Simulation summary

With r2SCAN+rVV10, we obtain for Pb2Pt3O8 in C2/m a ΔEf of -0.86 eV per atom.

Calculations on Fe2Ni5Cu in No. 139 with r2SCAN yield a ΔEf of -0.07 eV per atom.

Calculations on C16H10N2O3 in No. 2 with r2SCAN+rVV10 yield a ΔEf of -0.14 eV per atom.

Calculations on SrZnBe2F8 in No. 12 with r2SCAN yield a ΔEf of -3.45 eV per atom.

With r2SCAN, we obtain for NbCuSi in P4/nmm a ΔEf of -0.53 eV per atom.

With r2SCAN, we obtain for HfTi3C2As2 in No. 156 a ΔEf of -1.01 eV per atom.

Calculations on Ti5VRu6 in Immm with r2SCAN yield a ΔEf of -0.74 eV per atom.

With r2SCAN+U, we obtain for MgFeP4O12 in C2/c a ΔEf of -2.50 eV per atom.